tetragonal In (001)/cubic DyNiSb (110) by r2SCAN+rVV10 (remark: this method failed a lab check: work of separation) => separation work 1.46 J/m^2
NiGe on Ga2AsSb(001) by r²SCAN => specific interfacial energy 0.978 J/m^2
Pnma Ca2SiO4(010) on P63mc ZnO(11-20), fit 2 by r2SCAN+rVV10 => separation work 1.28 J/m^2, d_min (film–substrate) 1.86 Å, interfacial dipole shift -0.916 eV
cubic Al (100)/tetragonal TlInSe2 (100), fit 4 by r2SCAN+rVV10 => d_min (film–substrate) 2.57 Å, interfacial dipole shift -0.331 eV
cubic ZrIr3 (111)/rhombohedral Bi3Se4 (0001) by r2SCAN+rVV10 => separation work 2.46 J/m^2, d_min (film–substrate) 2.34 Å, V_CPD 0.00517 eV
TiN(001) on YAlO3(100) (orthorhombic perovskite structure) by r2SCAN+rVV10 => interfacial separation 2.05 Å
tetragonal TeO2 (100)/cubic BaO (100) heterointerface by r2SCAN+rVV10 with HSE06 band edges => barrier height for holes going from TeO2 to BaO -1.27 eV, barrier height for electrons going from BaO to TeO2 -0.367 eV
cubic ScPtSb (100)/cubic AlSb (100) heterointerface, fit 2 by r2SCAN+rVV10 with HSE06 band edges => barrier height for holes going from ScPtSb to AlSb 0.714 eV, barrier height for electrons going from AlSb to ScPtSb -0.0633 eV
Mg2VN3 (No. 36) by r²SCAN => total magnetic moment per atom 0.00 μB/atom
tetragonal Pt2Si (101)/hexagonal WC (10-10), fit 3 by r2SCAN+rVV10 => separation work 3.20 J/m^2, d_min (film–substrate) 2.07 Å, V_CPD -0.517 eV
Fe (110)/Ta-terminated tungsten carbide-structured TaN (10−12) by r2SCAN+rVV10 => ideal work of separation (W_sep) 3.88 J/m^2, work of adhesion Wad (at most 2γ_metal) 3.88 J/m^2, contact angle θ 68.6 deg, interfacial separation 1.41 Å
Fm-3m Al(111) on Fm-3m KI(110), fit 3 by r2SCAN+rVV10 => d_min (film–substrate) 3.33 Å, interfacial dipole shift 0.752 eV
LuSi on Si(110) by r2SCAN with HSE06 band edges => Schottky barrier Φn 0.342 eV, Schottky barrier Φp 0.777 eV
interface between a-Si0.9Ca0.1O1.9 and 4H-SiC by r²SCAN (remark: a learned potential made the glass) => density of the insulating layer 2.31 g/cm3, optical dielectric constant of the insulator 2.21
cubic Ta (110)/trigonal SnS2 (0001) by r2SCAN+rVV10 (remark: this method failed a lab check: work of separation) => separation work 3.74 J/m^2
cubic GaN (110)/tetragonal Ga2Te5 (101) by r2SCAN+rVV10 => separation work 0.788 J/m^2, d_min (film–substrate) 1.91 Å, interfacial dipole shift 0.154 eV
Fe5Ir3 (No. 65), compare: elements by GGA-PBEsol => GGA-PBEsol atomic volume 12.62 Å^3/atom, PBEsol formation enthalpy ΔHf at 0 K 0.078 eV/atom, PBEsol max. site moment 2.74 μB
P63/mmc WB2(0001) on C2/c LuNbO4(110) by r2SCAN+rVV10 with HSE06 band edges (remark: this method failed a lab check: a barrier's change between two metals on one substrate) => Schottky barrier Φn 1.21 eV, Schottky barrier Φp 3.99 eV
hexagonal PdTe (0001)/cubic Rh (111) by r2SCAN+rVV10 => d_min (film–substrate) 2.51 Å
cubic Pd (111)/monoclinic CuNbO3 (021) by r2SCAN+rVV10 => d_min (film–substrate) 2.07 Å, interfacial dipole shift -0.0554 eV
cubic CdTe (110)/trigonal CdAs2O6 (10-12) heterointerface, fit 2 by r2SCAN+rVV10 with HSE06 band edges => barrier height for holes going from CdTe to CdAs2O6 3.32 eV, barrier height for electrons going from CdAs2O6 to CdTe 0.387 eV
TiAl (101)/CaF2 (111) by r2SCAN+rVV10 with HSE06 band edges => Schottky barrier Φn 2.74 eV
HfNI/CdI2 van der Waals heterostructure by r2SCAN+rVV10 with HSE06 band edges (remark: this method failed a lab check: barrier for holes) => barrier height for holes going from CdI2 to HfNI -1.45 eV
tetragonal Sn (100)/monoclinic MoO2 (010), fit 3 by r2SCAN+rVV10 => separation work 0.826 J/m^2, d_min (film–substrate) 2.16 Å, V_CPD -1.95 eV